Task: estimate the r2SCAN result for TiP-type HfP (space group P6$_{3}$/mmc).
Answer: net spin moment 0.0 μ_B/atom

Q: What does r2SCAN give for Ta$_{2}$Ti$_{2}$C$_{3}$ (space group C2/m)?
A: The ρ$_{calc}$ is 9.73 g/cm^3, the ΔE vs. competing phases is 21 meV atom⁻¹, the cohesive energy (E$_{coh}$) is 7.75 eV per atom and the density of states at the Fermi level is 0.29 per eV per atom.

Task: estimate the an optimally tuned hybrid with spin-orbit coupling result for Ga$_{2}$Zn$_{2}$O$_{5}$ (space group R3m).
Answer: calculated energy band gap 3.8 eV

Q: What does r2SCAN give for a neutral Cu-site vacancy in erbium copper sulfide (Er₄CuS₃) (space group Pm3̄m, no. 221) (Cu-rich)?
A: The defect formation enthalpy ΔH$_{f}$ is 0.5 eV.

Q: What does r2SCAN give for monoclinic AlGaO$_{3}$?
A: The ρ$_{calc}$ is 4.89 g/cm^3, the ΔE vs. competing phases is 2 meV atom⁻¹ and the cohesive energy (E$_{coh}$) is 5.69 eV per atom.

Q: What does r2SCAN give for Zn$_{2}$La$_{4}$N(11-2) (space group C2/m)?
A: The E$_{vac}$ − E$_{F}$ is 2.9 eV.

Task: estimate the r2SCAN+U result for V$_{3}$GaO$_{8}$ (space group Cm).
Answer: ρ$_{calc}$ 4.26 g/cm^3 and ΔE vs. competing phases 32 meV atom⁻¹

Q: What does r2SCAN+D4 give for Th$_{2}$SiCl$_{2}$ (space group P-3m1)?
A: The B$_{0}$ is 33 GPa.

Q: What does r2SCAN give for NbMo (space group Cmmm)?
A: The Wulff shape elongation is 1.01, the equilibrium morphology flatness is 1.02, the ⟨γ⟩_Wulff is 2.81 J/m2, the 5 nm particle formation energy is 0.282 eV per atom and the ECS sphericity is 0.97.

Q: What does r2SCAN+rVV10 give for the point defect $\mathrm{v_{Cd}}^{×}$ in CdHg$_{2}$Mg$_{2}$Se$_{5}$ (space group I-4m2) (in the cadmium-rich limit)?
A: The defect formation enthalpy ΔH$_{f}$ is 3.9 eV.

Task: estimate the HSE06 result for Ag$_{2}$BaSiTe$_{4}$ (space group I222).
Answer: calculated smallest direct band-gap energy E$_{g}$,dir 0.18 eV and calculated band gap with SOC 0.27 eV

Q: What does r2SCAN+rVV10 give for PbLa$_{4}$Sb$_{2}$(310) (space group I-42d)?
A: The specific surface energy is 1.0 J/m2.

Q: What does r2SCAN give for Mg$_{8}$Ag$_{16}$Ge$_{7}$SiO$_{32}$ (space group I-4)?
A: The volume is 14 Å³ per atom.

Task: estimate the PBEsol result for Mo$_{5}$B$_{6}$ (space group Cmmm).
Answer: net spin moment 0.0 μ_B/atom

Q: What does r2SCAN give for HfSc$_{4}$N$_{5}$(001) (space group I4/mmm)?
A: The specific surface energy is 1.5 J/m2.

Task: estimate the r2SCAN result for the point defect $\mathrm{O_{i}}$ in Sc$_{3}$SeS$_{2}$ (space group Immm).
Answer: binding energy E$_{b}$ of one inserted O atom 3.60 eV, partial atomic volume of a single added O atom 18.4 Å^3 and Δμ$_{tot}$ of the cell upon incorporation of a single O atom 0.00 μ_B

Task: estimate the r2SCAN result for CaPtZn (space group Pnma).
Answer: net spin moment 0.0 μ_B/atom

Task: estimate the a hydrogen-like model (on r2SCAN+rVV10's band mass) result for interstitial H in TlHoTe2 (space group R-3m) (remark: a hydrogen-like estimate; 4f levels left out).
Answer: defect acceptor ionization energy E$_{A}$ − E$_{V}$ calculated with HSE06 0.01 eV and deepest defect transition level measured from the nearer of the VBM and CBM (HSE06) 0.01 eV

Q: What does r2SCAN+rVV10 give for FeNbSb half-Heusler(110) (spin-paired calculation)?
A: The E$_{vac}$ − E$_{F}$ is 4.2 eV.

Q: What does r2SCAN+rVV10 give for Hg$_{3}$MgSe$_{4}$ (space group P-43m)?
A: The volume is 28 Å³ per atom.

Q: What does r2SCAN give for Al$_{2}$SbAs(110) (space group P-4m2)?
A: The specific surface energy is 0.9 J/m2.

Task: estimate the r2SCAN result for Sn$_{3}$Sc$_{5}$ (space group P6$_{3}$/mcm).
Answer: average vacancy-set energy 1.86 eV

Task: estimate the r2SCAN+rVV10 result for AgCsS$_{3}$ (space group C2/c).
Answer: shear modulus μ 9 GPa and E 23 GPa

Q: What does r2SCAN+rVV10 give for CsI$_{2}$(001) (space group I4/mmm)?
A: The VBM depth below vacuum is 6.5 eV.